First-principles data

niobium molybdenum rhenium sulfide Nb2MoReS8 in Pmm2, no. 25, +1.6% [100] uniaxial strain, lateral dimensions fixed / DFT-LDA / density of states within about 0.4 eV of the Fermi level 0.245 states/eV per atom
zirconium tungsten molybdenum nitride Zr3WMo2N6 in P3m1, no. 156, under an applied pressure of 5 GPa / DFT (PBE) / density of states within about 0.4 eV of the Fermi level 0.441 states/eV per atom
niobium tungsten selenide NbW3Se8 in Pmm2, no. 25 / rev-vdW-DF2 (remark: doubtful) / density of states within about 0.4 eV of the Fermi level 0.262 states/eV per atom
MnFePtNi intermetallic in Pmmm, no. 47 / SCAN / density of states within about 0.4 eV of the Fermi level 0.611 states/eV per atom / largest spin moment on one atom 3.656 μB
TaSiC2 in Pm, no. 6, uniaxial strain ε = -2.25% along [001] / revPBE / density of states within about 0.4 eV of the Fermi level 0.336 states/eV per atom
vanadium tungsten molybdenum selenide VW2MoSe8 in P3m1, no. 156 / PBE+D3(BJ) / density of states within about 0.4 eV of the Fermi level 0.175 states/eV per atom / spin polarisation near the Fermi level -21.80 % / largest spin moment on one atom 0.825 μB
Hg2GeSe4 in Aem2, no. 39 / DFT-LDA / density of states within about 0.4 eV of the Fermi level 0.112 states/eV per atom / energy relative to the I-4 order 55.92 meV/atom
hafnium tin oxide HfSnO2 in P321, no. 150, at the lattice parameters of HfTiO2 / DFT (PBEsol) / density of states within about 0.4 eV of the Fermi level 0.349 states/eV per atom
titanium tantalum vanadium carbide Ti6TaVC4 in Cm, no. 8, under an applied pressure of 3 GPa / r2SCAN meta-GGA / density of states within about 0.4 eV of the Fermi level 0.588 states/eV per atom
TiCrCN in Cm, no. 8 / WC / density of states within about 0.4 eV of the Fermi level 0.394 states/eV per atom / largest spin moment on one atom 1.617 μB
TaNb2Ru9 intermetallic in P4/mmm, no. 123, -2.4% [110] uniaxial strain, lateral dimensions fixed / optB88-vdW / density of states within about 0.4 eV of the Fermi level 1.074 states/eV per atom
delta-molybdenum mononitride in P6_3mc, no. 186 / SCAN / density of states within about 0.4 eV of the Fermi level 0.360 states/eV per atom